Compound  System  Method  Remark  Result
C substituting for one Rh atom at a depth of 4.0 Å in Rh(110)  C relaxes off the site  BEEF-vdW on rescaled rev-vdW-DF2 geometries  the same calculation in rev-vdW-DF2 missed its lab check on pure metals  substitution energy E_subst with CH4 gas minus 2 H2 as the C source and solid Rh as the Rh sink 3.36 eV; impurity segregation energy, E(this site) − E(same site type 5.2 Å deep) 0.04 eV
Ta in place of one Ir atom 2.2 Å below the stepped Ir(211) surface  -  rev-vdW-DF2  -  z(Ta) − z(top atoms of clean surface) -2.16 Å; shift of Ta from its lattice site 0.09 Å; Ta–Ir NN distance 2.60 Å; Bader charge on Ta 1.59 e; max. host atom displacement 0.05 Å
gaseous phosphorus trichloride (PCl3)  Cl atom (bonded to P; one of 3 alike), isolated molecule  r2SCAN on r2SCAN+rVV10 geometries  -  Bader charge on Cl in the ground state -0.53 e; final-state Bader charge of Cl, including the core-hole charge 0.12 e
the reactant complex of the gas-phase oxidative addition Rh(acac)(cod) + HCl → RhH(acac)(cod)Cl  singlet; acac: acetylacetonate, cod: 1,5-cyclooctadiene  ωB97X-D3(BJ)  -  scissile Cl–H bond distance 1.32 Å; Mayer bond order of the Cl–H bond broken in the reaction 0.90; Rh–Cl distance (bond formed in the reaction) 4.41 Å; Mayer bond order of the Rh–Cl bond formed in the reaction 0.00; Rh–H distance (bond formed in the reaction) 3.25 Å; Mayer bond order of the Rh–H bond formed in the reaction 0.00
amorphous mixed oxide of indium, gallium and zinc in the atomic proportions 5:1:3  O atom (bonded to 2 In and 2 Zn; 3.17 Å from the defect) at interstitial H (charge -1; as H on metal; nearest metals Zn at 1.7 Å, In at 1.9 Å, In at 2.9 Å, Zn at 3.1 Å and In at 3.5 Å)  LAK on r2SCAN geometries  such values missed their lab check; a learned potential made the glass; usually not the lowest form at this charge; includes a lasting rearrangement of the glass  C_Q(¹⁷O) 2.12 MHz
Cl⁺ fragment ion production via e⁻ + RhOCl → RhO + Cl⁺ + 2e⁻ in the gas phase  -  PBE0-D3(BJ)//ωB97X-D3(BJ)  not checked against measurements  reaction threshold energy from thermochemistry at 0 K 16.24 eV
MoO2HCl⁻(g) → MoO2Cl(g) + H⁻(g)  -  ωB97M-V//ωB97X-D3(BJ)  not checked against measurements  dissociation energy (T = 0 K) 4.75 eV
W on In's site near the interface of amorphous Al2O3 on bixbyite In2O3(001)  0.9 Å into the bixbyite In2O3 from interface 1  DFT (r2SCAN)  one site in one model; shallow levels aren't counted  stable net charge for EF anywhere between Ev and Ec of bixbyite In2O3 3 e
non-crystalline Ga2O3  O atom (bonded to 3 Ga; 3.81 Å from the defect) at an O vacancy holding one H (charge -1; as H on metal; the missing O was bonded to 3 Ga; nearest metals Ga at 1.5 Å, Ga at 1.7 Å, Ga at 2.2 Å, Ga at 2.9 Å and Ga at 3.4 Å)  HSE06 on r2SCAN geometries  such values missed their lab check; a learned potential made the glass; metals trap two of the electrons, and in HSE06 such forms are almost never as stable as charge +1; includes a lasting rearrangement of the glass  C_Q(¹⁷O) 4.07 MHz
a-SiO2 (4.1 OH/nm²)  (cyclopentadienyl)trimethoxohafnium adsorbed on a full inhibitor layer of bis(dimethylamino)dimethylsilane (bound by SiMe2(NMe2)2 + H* → SiC4H12N* + C2H7N; 2.1 per nm²), less one molecule per cell,, 1.45 nm² cell, gas at 10 Pa  transition-state theory on HSE06-D3(BJ)//r2SCAN+rVV10  not checked against measurements; one patch of a glass that a learned potential made; the reference layer relaxed to a lower form; the slab has a lower form; with estimated vibrations  log10 of the equilibrium fractional coverage of the molecular (non-dissociated) precursor state at 250 °C, ignoring its reactions -6.1
Ni(CO)3 on the Si-terminated (111) surface of NiSi2  -  rev-vdW-DF2  -  Bader charge on the adsorbate (net) -0.05 e; work function shift on adsorption at 1 adsorbate per 1.15 nm² -0.12 eV; highest harmonic vibrational frequency of the adsorbate 2054 cm^-1
bare Cu(111)  reaction PhPO3H2 → C6H6O3P* + H* (by O-H scission; PhPO3H2 = phenylphosphonic acid), 0.88 nm² cell  optB88-vdW//r2SCAN+rVV10  not checked against measurements  E(adsorbed products) − E(separated reactants) -1.52 eV
non-crystalline InGaZnO4  H atom (neighbours Zn at 1.63 Å (which has 3 O), Ga at 1.68 Å (4 O); nearest O at 2.49 and 2.50 Å) at an O vacancy holding two H (charge 0; as two H on metals; the missing O was bonded to 2 Ga and 1 Zn; nearest metals Ga at 1.9 Å, Zn at 2.1 Å, Ga at 2.5 Å, Ga at 3.1 Å and Zn at 3.4 Å)  HSE06 on r2SCAN geometries  such values missed their lab check, which had only other elements; a learned potential made the glass  C_Q (e²qQ/h) of ²H 0.081 MHz; electric-field-gradient (EFG) asymmetry η 0.35
gas-phase reaction Pt(PF3)4 → Pt(PF3)3 + PF3  -  a collision-limit estimate on ωB97M-V//PBE0-D3(BJ) with Lindemann falloff  not checked against measurements  log10 of an upper bound on the rate constant in s⁻¹ at 300 °C, in 100 Pa of N2 6.7
amorphous In-Ga-Zn oxide (In:Ga:Zn = 3:1:2)  Ga atom (bonded to 5 O; 3.90 Å from the defect) at an O vacancy holding one H (charge -1; as H on metal; the missing O was bonded to 3 In and 1 Zn; nearest metals In at 1.7 Å, In at 2.1 Å, In at 2.5 Å, In at 2.7 Å and Zn at 3.7 Å)  DFT (r2SCAN)  not checked against measurements; a learned potential made the glass; it may ionize in a larger cell; metals trap two of the electrons, and in HSE06 such forms are almost never as stable as charge +1; without the cell's charged background, about 0.2 eV higher per unit of positive charge; with the core hole its sign may differ  ΔEB(Ga 1s, initial state) with respect to the pristine-film Ga average 0.07 eV; defect-induced initial-state shift in the Ga 1s binding energy of the same atom 0.01 eV
pristine (111) face of Cu2O  ordered monolayer of the phosphonic acid C12H11O3P (R-PO(OH)2 → RPO3H* + H*, R = biphenyl-4-yl, H* on a surface anion), 3.23 molecules per nm², 1 per cell  BEEF-vdW on rev-vdW-DF2 geometries  this kind of calculation missed its lab check; such changes were mostly too negative; a non-stoichiometric surface may be more stable; includes a rearrangement of the surface  coating-induced vacuum level shift without band bending -0.79 eV
gas-phase dissociation WCp(CO)2 → W(CO)2 + Cp  -  B2GP-PLYP-D3(BJ)//ωB97X-D3(BJ)  not checked against measurements; a ground state's spin is unsure  bond dissociation energy at 0 K 4.95 eV
adsorbate-free Mo(110) surface  ordered monolayer of the carboxylic acid C5H10O2 (R-COOH → RCOO* + ½ H2, R = butyl), 4.77 molecules per nm², 1 per cell  rev-vdW-DF2  not checked against measurements  work function of the bare surface 4.83 eV
c-elemental silicon  silicon interstitial, in its lowest form at each charge  DFT (r2SCAN)  -  triply degenerate eigenvalue of the elastic dipole tensor (q = +2, EF = Ev, > 0 for dilatation of the crystal) 7.3 eV
amorphous HfO2 with 6.7 OH per nm²  reaction nPrCOOH → C4H7O2* + H* (by O-H scission; nPrCOOH = butanoic acid), 1.19 nm² cell  rev-vdW-DF2//r2SCAN+rVV10  not checked against measurements; one patch of a glass that a learned potential made; other bonds change too  E(adsorbed products) − E(separated reactants) -1.45 eV
gas-phase dissociation InMe2(NH3)⁺ → InMe2⁺ + NH3  -  ωB97M-V//ωB97X-D3(BJ)  not checked against measurements  dissociation energy (T = 0 K) 1.29 eV
formation of [Ru(C7H6N2)(OH)(H2O)4]²⁺ from [Ru(H2O)6]³⁺ and C7H5N2⁻ in aqueous solution with release of H2O  ligand, in any protonation state: benzimidazole  ωB97M-V/SMD//B3LYP-D4 with no outer waters  this method missed its lab check; the method's mean absolute error on like measurements is 8.1 log units  log10 of the stability constant at 25 °C 31.9; ΔG°_rxn(25 °C) -182.3 kJ/mol
amorphous In2O3  O atom (neighbours In at 2.03 Å (which has 5 O), In at 2.19 Å (6 O), In at 2.21 Å (6 O), In at 2.22 Å (5 O); 2.58 Å from the defect) at an O vacancy (charge +2; the missing O was bonded to 4 In; nearest metals In at 1.9 Å, In at 2.3 Å, In at 2.6 Å, In at 2.8 Å and In at 3.0 Å)  r2SCAN with a full core hole  such values missed their lab check; a learned potential made the glass  O K-edge XAS onset shift vs. the same atom in the defect-free structure -0.15 eV; change in oxygen K-edge X-ray absorption centroid energy from that of the same atom without the defect -0.34 eV
amorphous mixed oxide of indium, gallium and zinc in the atomic proportions 1:3:6  O atom (bonded to 1 In, 1 Ga and 1 Zn; 2.08 Å from the defect) at an O vacancy (charge +2; the missing O was bonded to 1 In, 1 Ga and 1 Zn; nearest metals Ga at 2.3 Å, Zn at 2.4 Å, In at 2.5 Å, Ga at 2.7 Å and Zn at 3.2 Å)  DFT (r2SCAN)  such values missed their lab check; a learned potential made the glass  C_Q(¹⁷O) 5.18 MHz; electric-field-gradient (EFG) asymmetry η 0.34